Within r2SCAN+rVV10//rev-vdW-DF2, the Langmuir–Hinshelwood step RhCl(CO)2* + Si* → Rh(CO)2* + SiCl* on the (111) surface of Rh precovered with 9.9 Si per nm² (1.01 nm² of surface per periodic cell) (remark: the same calculation in rev-vdW-DF2 missed its lab check on clean surfaces' barriers; a pose with a barely broken bond is lower; an adsorbed state may be short-lived; it may split as it lands; the surface itself rearranges; the path may rise further; only an estimate, as no saddle converged; the slab's lower magnetic state isn't used) is found to have an activation barrier from the separately adsorbed reactants of 0.26 eV.

Within RPBE//rev-vdW-DF2, the reaction CH3C(CH)CHC(CH2)CH2* + O* → CH3C(C)CHC(CH2)CH2* + OH* on the Ru(10-15) surface is found to have an activation barrier from the separately adsorbed reactants of 1.33 eV.

Within RPBE//rev-vdW-DF2, the reaction CCHCHCCCH2CC* + O* → CCHCHCCCHCC* + OH* on the Ir(211) surface is found to have an activation barrier from the separately adsorbed reactants of 2.37 eV.

the reaction Mo(C6H6)* + O* → Mo(cyclo[CCHCHCHCHCH])* + OH* on Mo(110) was studied in r2SCAN+rVV10//rev-vdW-DF2 (remark: the same calculation in rev-vdW-DF2 missed its lab check), where its activation barrier from the separately adsorbed reactants equals 1.55 eV.